Crystal  Method  Remark  Insulator density [g/cm³]  Insulator's optical permittivity
a-Hf0.7Si0.3O2/InGaAs2  DFT-r2SCAN  a learned potential made the glass; this method failed its lab check  6.655  3.374